First-principles data

Crystal & Space group & System & Theory & Remark & Result & experiment \\
\hline
Y₂CaGe₄O₁₂ & Cmme, #67 & absolute temperature 600 K & r2SCAN & - & a-axis phonon thermal conductivity κ_ph 2.0 W m-1 K-1; lattice thermal conductivity along the b axis 1.8 W m-1 K-1; κ_L,c 2.1 W m-1 K-1 & - \\
GaGeSe & R3̄m, #166 & absolute temperature 300 K & r2SCAN+rVV10 & - & lattice thermal conductivity 14 W m-1 K-1; κ_lat without phonon-isotope scattering 15 W m-1 K-1; lattice thermal conductivity at a grain size of 100 nm 7.0 W m-1 K-1; lattice thermal diffusivity α_L 8.6 mm²/s; isochoric volumetric heat capacity 1.61 MJ/(m³ K); heat-capacity-weighted anharmonic linewidth-to-frequency ratio in percent 0.63 & - \\
monoclinic Cu₂SiS₃ & Cc, #9 & absolute temperature 300 K & r2SCAN & - & lattice thermal conductivity 4.1 W m-1 K-1; κ_lat without phonon-isotope scattering 4.1 W m-1 K-1; lattice thermal conductivity at a grain size of 100 nm 1.9 W m-1 K-1; lattice thermal diffusivity α_L 2.0 mm²/s; isochoric volumetric heat capacity 2.07 MJ/(m³ K); heat-capacity-weighted anharmonic linewidth-to-frequency ratio in percent 3.5 & thermal conductivity = 1.2 W/(m K) (low-temperature allotrope, polycrystal, 298 K) \\
RhCoNiO₄ & P4₁22, #91 & absolute temperature 600 K & r2SCAN+U & - & lattice thermal conductivity 8.1 W m-1 K-1; κ_lat without phonon-isotope scattering 8.1 W m-1 K-1; lattice thermal conductivity at a grain size of 100 nm 5.3 W m-1 K-1; lattice thermal diffusivity α_L 2.2 mm²/s; isochoric volumetric heat capacity 3.64 MJ/(m³ K); heat-capacity-weighted anharmonic linewidth-to-frequency ratio in percent 2.1 & - \\
InScF₆ & R3̄, #148 & absolute temperature 300 K & r2SCAN & - & lattice thermal conductivity 3.2 W m-1 K-1; κ_lat without phonon-isotope scattering 3.2 W m-1 K-1; lattice thermal conductivity at a grain size of 100 nm 2.8 W m-1 K-1; lattice thermal diffusivity α_L 1.4 mm²/s; isochoric volumetric heat capacity 2.29 MJ/(m³ K); heat-capacity-weighted anharmonic linewidth-to-frequency ratio in percent 4.1 & - \\
Ba2Sb2O7 & Imma & at 300 K & r2SCAN & - & lattice thermal conductivity 3.0 W m-1 K-1; κ_lat without phonon-isotope scattering 3.0 W m-1 K-1; lattice thermal conductivity at a grain size of 100 nm 2.3 W m-1 K-1; lattice thermal diffusivity α_L 1.3 mm²/s; isochoric volumetric heat capacity 2.23 MJ/(m³ K); heat-capacity-weighted anharmonic linewidth-to-frequency ratio in percent 2.3 & - \\
RbCo2Se3 & Cmcm & at 300 K & r2SCAN & metallic, and in good metals electrons carry most of the heat; the lattice part leaves out scattering by electrons, so may be too high & a-axis phonon thermal conductivity κ_ph 0.37 W m-1 K-1; lattice thermal conductivity along the b axis 0.21 W m-1 K-1; κ_L,c 1.3 W m-1 K-1 & - \\
CaMg(TeO3)2 & C2/c & at 300 K & r2SCAN & - & a-axis phonon thermal conductivity κ_ph 1.6 W m-1 K-1; lattice thermal conductivity along the b axis 1.1 W m-1 K-1; κ_L,c 1.5 W m-1 K-1 & - \\